First-principles data

## Zr2TiAl [Fm-3m], (110) surface, 7.2 Å film
HSE results
mean density of states in a window of roughly ±0.2 eV centred on E_F: 0.478 states/eV per atom
electron spin polarization in an energy window around E_F: -16.19 %
maximum spin magnetic moment on a single atom: 1.803 Bohr magnetons

## Ta3NbNi16Al4 [P-43m]
BEEF-vdW results
remark: doubtful: it includes the strain energy of another functional's geometry
formation energy referenced to the F-43m phases of NbNi₄Al and TaNi₄Al: -0.343 meV/atom

## MgV₄AlC₂ (11-20) [P-6m2, #187], 5.8 Å thick film
r²SCAN results
mean density of states in a window of roughly ±0.2 eV centred on E_F: 0.669 states/eV per atom

## V₇Cr (100) [I4/mmm, #139], 4.2 Å thick film
GGA-PBEsol results
WF: 4.72 eV

## AgCuAl₂Se₄ (100) [I-42m, #121], 11.2 Å thick film
r²SCAN results
calculated minimum direct band gap: 0.988 eV

## Hf2Rh2Au [P4/mbm], (100) surface, 3.7 Å film
GGA-PBEsol results
WF: 4.50 eV

## SbTeCl, neutral vacant Sb site (VSb) in a sheet, 36-atom supercell
LAK results
remark: doubtful
valence band maximum below the vacuum level: 5.29 eV

## Sc₆Ru₅Co (001) [Immm, #71], 13.4 Å thick film
HSE results
mean density of states in a window of roughly ±0.2 eV centred on E_F: 0.376 states/eV per atom

## La₂Rh₃GaSi₄ [P-4m2, #115], neutral vacant Si site (VSi) (site 2 of 3), 30-atom simulation cell, with respect to the elemental phases
GGA-PBEsol results
defect formation enthalpy ΔH_f: 2.19 eV

## RhSn₂ [I4/mcm, #140], Ir-for-Rh substitution (IrRh), 1 of 8 replaced
r²SCAN results
mean density of states in a window of roughly ±0.4 eV centred on E_F: 0.347 states/eV per atom

## Cd₂ZnSe₃ [P31m, #157], As-for-Se substitution (AsSe) (next to 3 Cd and 1 Zn), 1 of 18 replaced
r²SCAN results
total spin moment per cell: 1 Bohr magnetons
maximum spin magnetic moment on a single atom: 0.250 Bohr magnetons

## Nb₂V₅Mo₅ [C2/m, #12], neutral Mo-on-Nb antisite defect (Mo_Nb), 36-atom supercell
v2-sregTM results
mean density of states in a window of roughly ±0.4 eV centred on E_F: 0.903 states/eV per atom

## SrAl₂Te₄ (101) [P4/nbm, #125], 7.7 Å thick film
r²SCAN results
E_surf: 0.49 J/m2

## MoNiB₂ (010) [P2₁/m, #11], 6.0 Å thick film
HSE results
calculated E_gap: 0.00 eV

## InGa7P5As3 [Pm], neutral O interstitial, 32-atom cell, from the pure elements
DFT-LDA results
remark: doubtful: it includes the strain energy of another functional's geometry
defect formation enthalpy ΔH_f: -1.55 eV

## CoPdP (100) [P4/nmm, #129], 3.6 Å thick film
GGA-PBEsol results
WF: 4.89 eV

## PdAgTl2Cl6 [Fm-3m], Sn substituting for Tl, 1 in 8
r²SCAN results
mean density of states in a window of roughly ±0.4 eV centred on E_F: 0.260 states/eV per atom

## Ta₇Nb₅ [Cmmm, #65], Cr-for-Nb substitution (CrNb) (site 3 of 3), 1 of 10 replaced
MS-B86bl results
mean density of states in a window of roughly ±0.4 eV centred on E_F: 1.336 states/eV per atom

## CaPS₃, Se-for-P substitution (SeP) in a sheet, 1 of 6 replaced
HSE results
total spin moment per cell: 1 Bohr magnetons

## scheelite zirconium germanate, Ga-for-Zr substitution (GaZr), 1 of 8 replaced
DFT-LDA results
remark: doubtful
total spin moment per cell: 0.439 Bohr magnetons
maximum spin magnetic moment on a single atom: 0.030 Bohr magnetons

## Co₆Ga₅Ge [Cmmm, #65], neutral vacant Co site (VCo) (next to 6 Co, 7 Ga and 1 Ge), 36-atom supercell
r²SCAN results
mean outward relaxation of the nearest neighbours around the defect: -0.023 Å
largest host-atom relaxation distance: 0.085 Å

## La₂ScInO₆ [P2₁/c, #14], Sn-for-In substitution (SnIn), 1 of 4 replaced
WC results
remark: doubtful: it includes the strain energy of another functional's geometry
substitutional energy: 1.45 eV

## spinel cadmium indate, neutral Ti interstitial (Tiᵢ), 28-atom simulation cell, with respect to the elemental phases
DFT-LDA results
remark: doubtful: it includes the strain energy of another functional's geometry
defect formation enthalpy ΔH_f: -0.36 eV

## Cu₂CdSnS₂Se₂ [Fmm2, #42], Bi-for-Se substitution (BiSe), 1 of 8 replaced
MS0 results
remark: doubtful: it includes the strain energy of another functional's geometry
substitutional energy: 1.69 eV

## Na₂AgCl₃ (110) [I4/mmm, #139], 11.1 Å thick film
AM05 results
EA: 2.68 eV

## BaZn₂AlGe [I4mm, #107]
OFR2 results
remark: doubtful: it includes the strain energy of another functional's geometry
formation energy per atom: -0.37 eV per atom

## FrRbMnF6 [F-43m], (110) surface, 9.4 Å film
GGA-PBEsol results
calculated E_gap: 2.26 eV

## IrPdCuGa [F-43m], (110) surface, 8.4 Å film
HSE results
mean density of states in a window of roughly ±0.2 eV centred on E_F: 0.320 states/eV per atom

## MnNiZn₆ [P4/mmm, #123], neutral vacant Mn site (VMn), 32-atom simulation cell, with respect to the elemental phases
SevenNet-0 (machine-learned potential) results
defect formation enthalpy ΔH_f: 0.13 eV

## TaNb₈ (100) [I4/mmm, #139], 4.9 Å thick film
GGA-PBEsol results
remark: doubtful
mean density of states in a window of roughly ±0.2 eV centred on E_F: 0.793 states/eV per atom

## MgZn2S2Se [Imm2], (100) surface, 9.7 Å film
r2SCAN+D3(BJ) results
E_surf: 0.65 J/m2

## W₂SeTe₃ [P2/m, #10], nanosheet, 1-layer-thick film
rev-vdW-DF2 results
hole effective mass (harmonic mean over directions): 0.433 m0